First-principles data

- rhombohedral Sb2Te3 (space group R-3m, rhombohedral): PBE+D3(BJ) energy of formation -0.13 eV per atom [experimental value: formation enthalpy = -0.117 eV/atom (rhombohedral, 298 K)]
- Cr4MnVO8 (space group F-43m): TPSS (remark: not the ground state) net moment 1.14 μB per atom
- monoclinic TiTaSi4(010) slab (space group P2_1/m, monoclinic), slab thickness = 3.6 Å: LDA work function 4.60 eV
- trigonal InGaN2 (space group P3m1, trigonal): PBE volume 13.9 Å³ per atom